crystal	space group	system	theory	remark	result
zinc-blende ZnSe	-	Sn substituting for Zn, charge +2, no free-carrier scattering, 1e20 defects/cm³	HSE06 (partly with r²SCAN force constants) + T-matrix and Boltzmann transport	the same calculation in r2SCAN missed its lab check on dopants that give free carriers; the defect's scattering is probably a little low; the change in the bonds probably reaches beyond the atoms calculated	200 K lattice thermal conductivity 20.1 W m⁻¹ K⁻¹; 400 K lattice thermal conductivity 10.4 W m⁻¹ K⁻¹; 600 K lattice thermal conductivity 6.73 W m⁻¹ K⁻¹
gas-phase reaction Ir(iPr-amd)(chd) → Ir(chd) + iPr-amd	-	chd: 1,3-cyclohexadiene, iPr-amd: N,N'-diisopropylacetamidinato	PBE0-D3(BJ)	not checked against measurements	DH_298 (bond dissociation enthalpy) 484.3 kJ/mol; entropy of reaction at 298 K and 1 bar 214 J/(mol K)
neutral S atom interacting with a neutral Ru atom in vacuum	-	lowest electronic state found, relative to the separate atoms	scalar-relativistic Hartree-Fock	not checked against measurements	energy relative to the separated atoms at R = 2 Å -0.838 eV
a-SiCN:H with 39 at.% H (modeled as Si36N22C28H54)	-	reaction Si-CH3 + H2O → Si-OH + CH4 of one molecule with one Si-CH3 bond, at one 1.86 Å bond picked as typical, with the attacked Si bonded to 2 N and 2 C, and the leaving C to 3 H and 1 Si at angles of 110°, 110° and 113° to the bond, with the molecule beside it, before it reacts	r²SCAN+rVV10	the glass is a bond-switching model	Si(attacked)–C(leaving) distance 1.86 angstrom; distance between the attacked Si and the O of the molecule 4.56 angstrom; separation between the incoming molecule's O and the transferred H 0.98 angstrom; C···H distance (leaving atom to transferred atom) 4.38 angstrom
reaction Ru(cymene)(tmm)(g) + 38 O3(g) → Ru(s) + 14 CO2(g) + 38 O2(g) + 10 H2O(g)	-	cymene: p-cymene, tmm: trimethylenemethane	ωB97M-V with measured sublimation enthalpies	this method missed its lab check	heat of reaction at 298 K (ΔH) -154.45 eV
reaction Ru(C6H6)(chd)* → Ru(C6H6)* + chd* on Al-terminated RuAl(100)	-	chd: 1,3-cyclohexadiene	optB88-vdW//rev-vdW-DF2	this method puts whole depositions too far uphill	Δ_rE for separately adsorbed species -2.81 eV
wurtzite GaN	P63mc	Fe substituting for Ga, charge 0, spin 5/2, about C3v symmetry, nucleus: Ga with 4 N at 1.95 Å, 3.18 Å from the atom with the most spin, mean of 3 alike	PBEsol on HSE06 geometries	the isotropic part lacks core polarization	⁶⁹Ga isotropic hyperfine coupling 7.42 MHz; dipolar hyperfine coupling T(⁶⁹Ga) (A∥ = A_iso + 2T) 1.29 MHz
tetragonal (P42/nmc) Hf0.5Zr0.5O2 with Dy on 18.8% of the cation sites and compensating vacancies on 4.69% of the O sites	-	stress-free, one quasi-random Hf13Zr13Dy6O61 cell	r²SCAN+rVV10	not checked against measurements; the tetragonal cell is distorted, and is tetragonal only on average; nearer to cubic than to tetragonal	average ion-clamped dielectric constant ε_∞ 4.75
second transition state in the aqueous cleavage of the Si-O bond of Si(OSiH3)(CH3)2-OSiH3 (a cluster model of a low-k organosilicate) by OH⁻	-	3 further explicit waters, etchant at 1 mol/L, associative path; at this point: Si-O breaks	ωB97M-V/SMD//B3LYP-D4	-	Wiberg bond index of the Si–O bond to the leaving group 0.23; partial charge on the central Si from IAO population analysis 1.65 e; charge of the departing O atom in the intrinsic atomic orbital basis -1.05 e
*SiH3I → *SiH2I + *H on Mo3Si(110) (Si-terminated)	-	-	r²SCAN+rVV10//rev-vdW-DF2	not checked against measurements	Δ_rE for separately adsorbed species 0.40 eV
am-InGaZnO4	-	O atom (bonded to 1 In, 2 Ga and 1 Zn; 2.75 Å from the defect) at an O vacancy holding one H (charge -1; as H on metal; the missing O was bonded to 1 In, 1 Ga and 1 Zn; nearest metals In at 1.5 Å, Ga at 1.6 Å, Ga at 2.6 Å, Ga at 3.5 Å and Ga at 3.6 Å)	HSE06 on r²SCAN geometries	such values missed their lab check; a learned potential made the glass; the structure isn't a minimum in HSE06; metals trap two of the electrons, and in HSE06 such forms are almost never as stable as charge +1	nuclear quadrupole coupling constant C_Q of ¹⁷O 2.76 MHz
non-crystalline Si3N4 with 4.3 surface NH2 and 4.3 surface NH per square nanometer	-	reaction N-H* + HfCp(NMe2)3 → N-Hf(C5H5)(NMe2)2* + HNMe2 (HfCp(NMe2)3 = (cyclopentadienyl)tris(dimethylamido)hafnium) at a full inhibitor layer of 2,2,6,6-tetramethyl-3,5-heptanedione (enol) (bound by Hthd + NH2* → C11H19O2* + NH3; 1.7 per nm²), 1.16 nm² cell, gas at 10 Pa	transition-state theory on rev-vdW-DF2//r²SCAN+rVV10	not checked against measurements; from a constrained structure, not a true saddle; its edge-sharing tetrahedra may be unusually reactive; one patch of a glass that a learned potential made; the final products' energy is unknown; the slab has a lower form; with estimated vibrations	lg(r_net / s⁻¹) per site, competing pathways excluded, T = 150 °C -86.0; lg(r_net / s⁻¹) per site, competing pathways excluded, T = 250 °C -70.4; lg(r_net / s⁻¹) per site, competing pathways excluded, T = 350 °C -59.7
gas-phase reaction CoCl2 → CoCl + Cl	-	-	PBE0-D3(BJ)	-	DH_298 (bond dissociation enthalpy) 417.9 kJ/mol; entropy of reaction at 298 K and 1 bar 122 J/(mol K)
the gas-phase reaction MoF4(OH) → MoF3(OH) + F	-	-	a collision-limit estimate on PBE0-D3(BJ)	not checked against measurements	upper-bound log10 k(p→∞) at 200 °C, with k in s⁻¹ -27.6; upper-bound log10 k(p→∞) at 300 °C, with k in s⁻¹ -19.7; upper-bound log10 k(p→∞) at 400 °C, with k in s⁻¹ -14.1
reaction of the H2PO4⁻ anion with Ge(OH)3–OGe(OH)3 (model compound for GeO2) that cleaves the Ge–O linkage in water	-	3 further explicit waters, etchant at 1 mol/L, associative path	ωB97M-V/C-PCM//B3LYP-D4	this method missed its lab check; in ωB97M-V/SMD it lies below a neighboring minimum, so is no barrier from that side	TS3 free energy vs. free reactants (Ge-O bond rupture, 25 °C) -0.7 kJ/mol
a vacancy of Mo beside an adatom of H in free-standing monolayer 2H-MoSe2	-	-	HSE06	-	stable charge state at midgap Fermi level 0.00 e; q_max (stable charge states) 1 e; lower end of the range of stable charges -1 e
dissociative electron attachment to gas-phase GaF2(NH2) yielding F⁻ and GaF(NH2)	-	-	r²SCAN-D4//ωB97X-D3(BJ)	not checked against measurements	thermodynamic threshold (T = 0 K) 2.03 eV
Al3Hf	I4/mmm	randomly placed Al vacancies, D022 structure, 6.2 per 100 lattice sites, or 8% of the Al sites	r²SCAN on PBEsol geometries	-	approx. Hf share of PDOS(E_F) 78 %; approx. Al share of PDOS(E_F) 22 %
zinc-blende AlSb	-	Be substituting for Al, charge -1, no free-carrier scattering, 1e20 defects/cm³	PBEsol (partly with r²SCAN force constants) + T-matrix and Boltzmann transport	the same calculation in r2SCAN missed its lab check on dopants that give free carriers; the defect's scattering is probably a little low	200 K lattice thermal conductivity 53.4 W m⁻¹ K⁻¹; 400 K lattice thermal conductivity 24.7 W m⁻¹ K⁻¹; 600 K lattice thermal conductivity 15.4 W m⁻¹ K⁻¹
Sb substituting for one Ti atom at a depth of 1.3 Å in Al-terminated γ-TiAl(110)	-	indices of the four-atom cell	BEEF-vdW on rescaled rev-vdW-DF2 geometries	the same calculation in rev-vdW-DF2 missed its lab check on pure metals	energy change on replacing one titanium atom with antimony drawn from gaseous SbH3 less 3/2 H2, the removed atom going to solid titanium -1.23 eV; E_seg (vs. equivalent site 4.2 Å deep, negative when this site is preferred) -1.00 eV
α-cristobalite SiO2(101) with 4.9 single silanols per nm²	-	I atom (in HHfI2S; bonded to Hf; one of 2 alike) of the adsorbed product of the step O-HfI3* + H2S → O-HfI2(SH)* + HI (earlier: HfI4 binds at O-H and loses I as HI), coverage 0.61 per nm²	r²SCAN ΔSCF on r²SCAN+rVV10 geometries	not checked against measurements; the product may have lower forms	I 3d5/2 XPS chemical shift referenced to the I atom bonded to Hf in the free HfI4 molecule -1.11 eV; I 3d5/2 initial-state shift vs. Hf-bound I in HfI4(g) -0.66 eV; I 3d5/2 BE shift due to final-state effects, referenced to I bound to Hf in HfI4 vapor -0.45 eV
the gas-phase reaction Al(CH3)3 + SiH3NHSiH3 → Al(N(SiH3)2)(CH3)2 + CH4	-	second reactant: a molecular model of an imide bridge; surface modeled: silicon nitride	PBE0-D3(BJ)//ωB97X-D3(BJ)	not checked against measurements	298 K activation enthalpy for the singlet channel measured from the separated-reactant asymptote -4.4 kJ/mol
Nb on W's site beside an adatom of H in free-standing monolayer 2H-WS2	-	-	r²SCAN+rVV10	the same atoms are lower as another defect; a lower bound, as the guest's own compounds aren't counted; not checked against measurements	E_form (neutral, W-rich, Nb ref. bcc Nb, H ref. H2 gas) -0.38 eV; E_form (neutral, S-rich, Nb ref. bcc Nb, H ref. H2 gas) -2.93 eV
hexagonal Ge1 Nb3 S6	P63/mcm	r2SCAN structure	r²SCAN + Boltzmann transport with a constant relaxation time	this method missed its lab check on Hall coefficients for a constant mean free path; so anisotropic that a polycrystal's value can lie far from the mean	ordinary R_H at 295 K (H ∥ a, low-field limit, negative if electron-like) 7.31 ×10⁻¹⁰ m³/C; ordinary weak-field Hall coefficient at 295 K with the field along the c axis (negative for electron-like carriers) 13.0 ×10⁻¹⁰ m³/C; direction-averaged ordinary low-field Hall coefficient R_H at 295 K (negative for electrons) 9.22 ×10⁻¹⁰ m³/C
amorphous Ga-Zn oxide (Ga:Zn = 1:5)	-	Ga atom (neighbours O at 1.82, 1.85, 1.90 and 1.92 Å; nearest metal Zn at 2.82 Å; 4.59 Å from the defect) at an O vacancy holding one H (charge 0; as H on metal; the missing O was bonded to 4 Zn; nearest metals Zn at 1.9 Å, Zn at 1.9 Å, Zn at 1.9 Å, Zn at 2.7 Å and Zn at 2.9 Å)	LAK on r²SCAN geometries	a learned potential made the glass; it may ionize in a larger cell; this form is never the stable one in HSE06	s-projected atomic spin population (PAW sphere) 0.002 electrons; on-site p spin magnetisation within the PAW radius 0.002 electrons; net spin of d character in the atom's projector augmented-wave sphere 0.001 electrons
(Ca, Hf)-codoped w-GaN with Ca on 8.33% and Hf on 8.33% of cation sites	-	(0001) film at 0% biaxial strain, one quasi-random Ga40Ca4Hf4N48 cell	r²SCAN+rVV10	-	effective coordination number of N 3.8; average bond length of N 1.968 angstrom
[YF(OH)(H2O)6]+ in water	-	dodecahedral, singlet	ωB97M-V/SMD//B3LYP-D4 with no outer waters	-	Y IAO atomic charge 1.39 e; IAO charge on the F ligand -0.66 e; q_IAO(OH ligand) -0.61 e; average IAO charge per water ligand 0.15 e; highest IAO charge on any H atom 0.430 e
(Li, P)-codoped w-GaN with Li on 4.17% and P on 4.17% of cation sites	-	stress-free, one quasi-random Ga44Li2P2N48 cell	r2SCAN	the same calculation in HSE06 missed its lab check	theoretical electronic band gap (counting any defect levels) 2.06 eV
amorphous In-Zn oxide (In:Zn = 1:2)	-	Zn atom (bonded to 4 O and 1 H; to 4 O without the defect; 1.72 Å from the defect) at an O vacancy holding two H (charge 0; as two H on metals; the missing O was bonded to 2 In and 2 Zn; nearest metals Zn at 1.9 Å, In at 2.1 Å, In at 2.2 Å, Zn at 3.0 Å and Zn at 3.3 Å)	r2SCAN	not checked against measurements; a learned potential made the glass; with the core hole its sign may differ	initial-state chemical shift of the Zn 1s binding energy from its mean in the defect-free film -0.16 eV; ΔE_B(Zn 1s, initial state) with respect to the same site in the defect-free cell -0.14 eV
gaseous [RhCl(PF3)2]2	-	-	ωB97M-V//PBE0-D3(BJ)	-	ground-state spin multiplicity (2S+1) 1
neutral P atom interacting with a neutral Ga atom in vacuum	-	lowest electronic state found, relative to the separate atoms	scalar-relativistic Hartree-Fock	not checked against measurements	energy relative to the separated atoms at R = 1.8 Å 1.696 eV; energy relative to the separated atoms at R = 2 Å 0.054 eV
transition state of the gas-phase abstraction CuCl + CH3 → Cu + CH3Cl	-	doublet path	ωB97X-D3(BJ)	-	abs(ν_imag) 569 cm⁻¹; r(Cu–C) for the extra bond linking the two reactants 4.40 angstrom; bond order (Mayer) of the additional Cu···C bonding interaction between the reactants 0.20; q_Hirshfeld (first reactant fragment) -0.05 e; net unpaired spin population on the atoms from the first reactant 0.46